Formula & Space group & System & Theory & Work function φ [eV] \\
\hline
Co4GaSe8 & F-43m & (001) surface, 15.0 Å film & hybrid DFT (HSE06) & 5.7 \\
Mo$_{2}$TaTi$_{2}$(0001) slab & No. 166 & 13.9 Å film & DFT (LDA) & 3.9 \\
Y$_{2}$Sb & - & (001) slab, about 8 Å thick, with Er for the outermost Y & DFT (PBEsol) & 2.6 \\
FeNi(100) slab & No. 129 & 7.3 Å film & DFT (PBEsol) & 4.3 \\